C2 Mg1 N2 Ti3 (R-3m) by r²SCAN => bulk modulus 238 GPa
Bi4 Sb2 Te3 (P-3m1) by r2SCAN+D4 => bulk modulus 34 GPa
LiAg<sub>3</sub>O<sub>4</sub> (lithium silver oxide) (Pm-3n) by r²SCAN => volume 12.4 Å³/atom
MgNi<sub>2</sub>As<sub>2</sub> (magnesium nickel arsenide) (I4/mmm), (103) slab by r²SCAN => adsorption energy of whole H2 in r2SCAN -0.06 eV